{"compound": "VBC", "space_group": "P-6m2", "system": "ε_biax = -1.2% in the (11-20) plane", "method": "RPBE", "density of states within about 0.2 eV of the Fermi level [states/eV per atom]": 0.599, "mean Fermi velocity [10⁵ m/s]": 4.603}
{"compound": "HfCuGe", "space_group": "I4/mmm", "method": "PBEsol", "formation energy [eV per atom]": -0.57}
{"compound": "CdFeNi4O8", "space_group": "F-43m", "method": "r2SCAN", "net magnetic moment [μB per atom]": 0.00}
{"compound": "AlB7N8", "space_group": "P-6m2", "method": "LDA", "remark": "doubtful: it includes the strain energy of another functional's geometry", "formation energy [eV per atom]": -1.30}